the (1 1 0) monoclinic K6Cl5Br surface (space group P2/m, No. 10) (11.8-Å-thick slab) was studied in HSE06 hybrid DFT, where its theoretical band gap equals 4.50 eV.

Within DFT (PBEsol), the neutral carbon vacancy (site 1 of 6) in monoclinic SnSi5C6 (space group Cm, No. 8) (36-atom supercell, elemental reference states) is found to have a formation energy of 1.49 eV.

The (100) surface of CoCu4 (space group C2/m) (11.0 Å film) was studied in EAM (force field), where its surface energy equals 1.80 J/m2.

Aluminum replacing zinc in trigonal CdZnTe2 (space group P3m1, No. 156) (doped at 1 in 9, biaxially strained by +1.5% in the (0001) plane) was studied in MACE-MPA-0 (machine-learned potential), where its substitution energy equals 0.36 eV.

Within DFT (PBEsol), trigonal Hf2ZrTa3N6 (space group P3m1, No. 156) is found to have a density of states within about 0.4 eV of the Fermi level of 0.296 states/eV per atom.

Within HSE06 hybrid DFT, tetragonal Al2PAs (space group P-4m2, No. 115) is found to have a theoretical band gap of 2.21 eV.

Within PET-OMAD-S (machine-learned potential), neutral interstitial boron in rutile ruthenium dioxide (24-atom supercell, Ru-rich conditions) is found to have a formation energy of -1.42 eV.

Within r2SCAN+D3(BJ), a two-dimensional crystal of I-copper tungsten sulfide (N = 4 layers) is found to have a mean distance to the nearest neighbour of 2.251 Å, a height between the outermost atoms of 17.77 Å and a mean spacing of the layers of 5.063 Å.

The neutral silver vacancy (site 2 of 3) in hexagonal Au3Ag5 (space group P-6m2, No. 187) (24-atom supercell, Ag-rich conditions) was studied in DFT (PBEsol) (remark: doubtful: it includes the strain energy of another functional's geometry), where its formation energy equals 1.38 eV.

Si substituting for B in a sheet of BN (1 in 16) was studied in DFT-LDA, where its ionization energy equals 4.58 eV.

A neutral Se vacancy (site 1 of 2) in Cu2Ga2SSe3 (space group C2) (32-atom cell, from the pure elements) was studied in DFT (PBE), where its formation energy equals 2.27 eV.

the (1 1 0) zinc-blende SiGe surface (space group F-43m, No. 216) (H-passivated thin film, t = 9.8 Å) was studied in PBE+D2 (remark: doubtful: it includes the strain energy of another functional's geometry), where its surface energy relative to the bulk and H2 molecules equals 0.402 J/m².

the (11-20) rhombohedral Li4Mg2AuGa surface (space group R3m, No. 160) (11.5-Å-thick slab) was studied in DFT (PBE) (remark: doubtful), where its density of states within about 0.2 eV of the Fermi level equals 0.380 states/eV per atom.

Within PBE+D3(BJ), a two-dimensional crystal of monoclinic In2TeSe (space group Cm, No. 8) (1 layer thick) is found to have a hole mass (harmonic mean over directions) of 0.331 m_e.

A sheet of MnP2SnS6 was studied in DFT-LDA, where its hole mass (harmonic mean over directions) equals 0.804 m_e and its largest spin moment on one atom equals 4.044 μB.

A (101) thin film of titanium hydride (TiH2) (~8 Å thick, outermost H replaced by Cl) was studied in DFT-LDA, where its theoretical band gap equals 0.00 eV.

Within r2SCAN meta-GGA, the (11-20) rhombohedral Si2GeSn surface (space group R3m, No. 160) (H-passivated thin film, t = 4.1 Å) is found to have a theoretical smallest direct gap of 2.303 eV.

Within B3LYP, the (11-20) surface of ScInAl2N4 (space group P3m1) (8.3 Å film) is found to have a theoretical smallest direct gap of 2.836 eV.

Within DFT (PBE), the (0 1 0) monoclinic Li2CrO3 surface (space group Cc, No. 9) (4.2-Å-thick slab) is found to have a mean distance to the nearest neighbour of 1.782 Å, a distance between the film's outermost nuclei of 4.034 Å and a shortest distance between two atoms of 1.688 Å.

Experiment gives ZnGa2O4 (Fd-3m) a = 8.323 Å (spinel). spinel ZnGa2O4 (space group Fd-3m) was studied in DFT (PBEsol), where its lattice constant a equals 8.340 Å.

the (0 1 0) monoclinic YScIn2N4 surface (space group C2/m, No. 12) (6.7-Å-thick slab) was studied in DFT (PBE), where its surface energy equals 1.75 J/m2.

Within HSE06@PBE, neutral interstitial fluorine in monoclinic GeSi3O8 (space group C2, No. 5) (supercell of 24 atoms) is found to have a theoretical widest gap near the Fermi level of 5.508 eV, a theoretical gap between filled and empty levels of 0.943 eV, a net spin moment of the cell of 1 μB and a largest spin moment on one atom of 0.212 μB.

Within DFT (PBEsol), the (0 1 0) rhombohedral Pb5SSe2Te2 surface (space group R3m, No. 160) (8.8-Å-thick slab) is found to have a surface energy of 0.34 J/m2.

Silicon replacing arsenic in lucabindiite (KAs4O6Cl) (1 of 12 replaced) was studied in DFT (PBE), where its net spin moment of the cell equals 1 μB and its largest spin moment on one atom equals 0.264 μB.

Within r2SCAN meta-GGA, trigonal Ge2PbC3 (space group P3m1, No. 156) is found to have a lattice constant a of 3.395 Å and a lattice constant c of 8.668 Å.

trigonal Hf3SnS8 (space group P-3m1, No. 164) was studied in HSE06@PBE, where its theoretical widest gap near the Fermi level equals 1.747 eV and its theoretical gap between filled and empty levels equals 1.747 eV.

Within revTPSS, a sheet of W2MoTe2S2Se2 is found to have an energy of mixing from W2MoS4Se2 and W2MoTe4Se2 as such sheets of 4.656 meV/atom.

Within AM05, the (10-10) rhombohedral TaTiB2 surface (space group R-3m, No. 166) (5.6-Å-thick slab) is found to have a density of states within about 0.2 eV of the Fermi level of 0.519 states/eV per atom.

Ga4AlPAs4 (space group Cm) was studied in DFT (PBEsol), where its lattice constant a equals 6.883 Å, its lattice constant b equals 3.974 Å and its lattice constant c equals 16.39 Å.

Within EAM (force field), orthorhombic Mg12Co5Ni (space group C222, No. 21) (remark: doubtful: it relaxed to a cell whose proportions differ from the given one's by over 8%) is found to have a shear modulus (Hill average) of 18.21 GPa, a Young's modulus (Hill average) of 49.96 GPa, a highest zone-centre vibration of the computed cell of 323.3 cm⁻¹ and an energy of mixing from Mg2Ni and Mg2Co in the P6222 structure of 0.224 meV/atom.

Bi substituting for Te in Pb2STe (space group R-3m) (1 in 7) was studied in DFT (PBEsol), where its substitution energy equals 1.66 eV.

Within PBE+D3(BJ), monoclinic Hf2SnS3Se3 (space group Cm, No. 8) is found to have a lattice constant a of 19.16 Å, a lattice constant b of 3.692 Å, a lattice constant c of 5.983 Å, a density of 6.349 g/cm³, a mean distance to the nearest neighbour of 2.589 Å and a β of the conventional cell of 91.42 °.